Task: estimate the r²SCAN result for interstitial Cr at the 90° Shockley partial in Si [Fd-3m] (Burgers vector 1/6⟨112⟩, line along ⟨110⟩, glide plane (111), core structure: glide set, with the double-period reconstruction, one defect per 15.4 Å of line) (remark: this method missed its lab check).
Answer: Eb to the dislocation (Eb > 0 attractive), EF − E_VBM = 0.07 eV 0.40 eV and Eb to the dislocation (Eb > 0 attractive), EF − E_VBM = 0.59 eV 0.40 eV

Q: What does r²SCAN give for an In atom (with a share of the trapped electrons; neighbours O at 2.10, 2.10 and 2.13 Å; nearest metal Ga at 2.59 Å; 1.78 Å from the defect) at an O vacancy (charge 0; the missing O was bonded to 2 In and 1 Ga; nearest metals Ga at 1.5 Å, In at 1.8 Å, Zn at 3.2 Å, In at 3.3 Å and Zn at 3.4 Å) in a-In–Ga–Zn–O with cation ratio In:Ga:Zn = 5:1:6 (remark: a learned potential made the glass; includes a lasting rearrangement of the glass)?
A: The s-electron gain inside the atomic sphere vs. the same atom with no defect is 0.11.

Q: What does rev-vdW-DF2 give for cod/Rh(211) (1.07 nm² cell, cod: 1,5-cyclooctadiene) (remark: a forced packing, past saturation)?
A: The Φ at 3.7 adsorbates per nm² is 3.93 eV and the Δq_Bader per adsorbate (mean, negative for electron gain) at 3.7 nm⁻² is -0.22 e.

Q: What does PBE0-D3(BJ) on r2SCAN+rVV10 geometries give for one H2 molecule in low-k organosilicate glass (SiCOH) with a 2:3 CH3:Si ratio (Si₂₇C₁₈O₄₅H₅₄ supercell) (remark: not checked against measurements; the glass is a bond-switching model)?
A: The median over 5 cells of the minimum solution energy (relative to the free gas, negative if bound) is -0.13 eV.

Q: What does PBE0-D3(BJ)//ωB97X-D3(BJ) give for the gas-phase dissociation Mo(NtBu)2(NH2) → Mo(NtBu)2 + NH2 (remark: not checked against measurements; a ground state's spin is unsure)?
A: The energy required to break the bond at T = 0 K is 3.98 eV.

Q: What does r2SCAN on r2SCAN+rVV10 geometries give for an F atom (in F4S, which has no bond to the surface; bonded to S; F-S 1.56 Å; one of 2 alike) of reacted SF6 (split into F4S (with no bond to the surface) and 2 × F (on Si)) on Si₀.₅Ge₀.₅(100)-(2×1):H with one H per dimer atom (adsorbed at a surface density of 0.82 × 10¹⁴ per cm²) (remark: one random arrangement of the alloy; other products may be lower)?
A: The initial-state Bader charge of F (no core hole) is -0.66 e.

Q: What does ωB97M-V//ωB97X-D3(BJ) give for the gas-phase dissociation GaF3(py) → GaF3 + pyridine (py: pyridine) (remark: not checked against measurements)?
A: The energy required to break the bond at T = 0 K is 1.72 eV.

Q: What does r2SCAN with spin–orbit coupling + a Boltzmann size-effect model give for hexagonal SrNi₃Ge₂ [P6₃/mmc] (monocrystalline, zero surface specularity, mean over crystallographic orientations) (remark: not checked against measurements; its bulk resistivity comes from a calculation that missed its lab check)?
A: The 295 K resistivity of a 5 nm-thick film is 143 μΩ cm, the 295 K resistivity of a 10 nm-thick film is 108 μΩ cm, the 295 K resistivity of a 20 nm-thick film is 89.6 μΩ cm and the 295 K resistivity of a 50 nm-thick film is 78.3 μΩ cm.

Task: estimate the r2SCAN on r2SCAN+rVV10 geometries result for the reaction Si-O + HCl → Si-Cl + H-O of one molecule with one Si-O bond in amorphous organosilicate dielectric (SiCOH) with a CH₂ bridge fraction of 0.25 (model composition Si₃₂C₁₆O₄₈H₃₂) (attack at Si bearing 3 O and 1 C, leaving O attached to 2 Si with a bond angle of 148°, at one 1.63 Å bond selected for a low-energy product) (remark: barely checked against measurements; the glass is a bond-switching model; probably about 0.2 eV too low, to judge by coupled cluster on molecules).
Answer: transition-state energy relative to the gas-phase molecule and pristine glass 1.71 eV and activation barrier ΔE‡ referenced to the molecule's most stable precursor state at the bond 1.62 eV

Task: estimate the transition-state theory on HSE06-D3(BJ)//r2SCAN+rVV10 result for the reaction O-H* + SiPh(OMe)3 → O-SiPh(OMe)2* + MeOH (SiPh(OMe)3 = trimethoxy(phenyl)silane) on a-SiO₂ with an OH site density of 4.1 sites/nm² (1.45 nm² surface unit cell, gas-phase pressure of 10 Pa) (remark: r2SCAN+rVV10 missed its lab check on sticking probabilities; one patch of a glass that a learned potential made; the slab has a lower form).
Answer: Arrhenius parameter Ea for the rate constant from the adsorbed state at 250 °C 1.42 eV, log10 of the rate constant from the adsorbed state in s⁻¹ at 250 °C -2.8, log kb (base 10, backward reaction, s⁻¹) at 250 °C -2.8 and log10 of the fraction of impinging molecules that react at 250 °C -8.2

Q: What does HSE06 on r2SCAN geometries give for a Zn atom (neighbours O at 1.93, 1.96, 1.99 and 2.00 Å; nearest metal Zn at 2.94 Å; 2.61 Å from the defect) at interstitial H (charge +1; as a hydroxyl; nearest metals Zn at 2.6 Å, In at 2.8 Å, Zn at 2.8 Å, In at 2.9 Å and Ga at 3.0 Å) in amorphous In-Ga-Zn oxide (In:Ga:Zn = 5:1:3) (remark: such values missed their lab check; a learned potential made the glass; includes a lasting rearrangement of the glass)?
A: The electric quadrupole interaction constant C_Q(⁶⁷Zn) is 17.4 MHz and the η (EFG) is 0.83.

Task: estimate the optB88-vdW//rev-vdW-DF2 result for CH₃NCCH₂* on Si-terminated CoSi₂(111) (remark: the same calculation in rev-vdW-DF2 missed its lab check).
Answer: binding energy to the surface (negative if bound) -2.29 eV and formation energy relative to CH₄(g), NH₃(g) and H₂(g) 2.74 eV